Computed values

triclinic TaI$_2$Cl$_3$ (space group No. 2)
functional: r2SCAN+rVV10
volume: 32.3 Å3/atom

triclinic SrCaYBiO$_6$ (space group No. 2)
functional: r2SCAN
volume: 14.3 Å3/atom

Ti$_{1.25}$Zr$_{3.75}$Ge$_3$ (space group No. 193), statistically disordered mixed crystal
functional: r2SCAN
volume: 19.0 Å3/atom

Hg0.743Cd0.257Te (space group F-43m), random alloy
functional: r2SCAN+rVV10
volume: 34.7 Å3/atom